| crystal | symmetry | functional | result |
|---|---|---|---|
| BaVOF5 | Pbcm | r2SCAN | E$_{f}$ -3.45 eV per atom |
| SiP | R3m | r2SCAN+rVV10 | calculated volume deformation potential of the minimum direct band gap 2.08 eV; bulk modulus 27.2 GPa |
| triclinic PdBr$_{4}$Cl | P$\bar{1}$ | HSE06 | calculated E$_{g}$ 1.45 eV |
| Ba2Mg6PdGa | R-3m | r2SCAN | electronic DOS at the Fermi energy 0.44 per eV per atom |
| tetragonal NaCu$_{2}$PSe$_{4}$ | I$\bar{4}$2m | r2SCAN shifted to the HSE06 gap | calculated E$_{onset}$ − E$_{g}$ 0.26 eV; direct absorption edge (α = 10 μm⁻¹) 2.48 eV; α$_{dir}$(589 nm) 0.00 per μm; maximum theoretical PV efficiency for a 0.5-micrometer-thick absorber (direct absorption only) 16.2 % |
| CsBiSe2 | R3m | r2SCAN+rVV10 | d$_{NN}$(Bi–Se) 2.97 angstrom; d$_{NN}$(Cs–Se) 3.55 angstrom |
| triclinic Ni(O$_{2}$)$_{2}$(SO$_{4}$)$_{2}$ | P$\bar{1}$ | HSE06 | calculated E$_{g}$ 0.81 eV |
| Li3MnO2F2 | Cmmm | r2SCAN | average spin moment per Mn atom including induced moments 3.95 Bohr magnetons |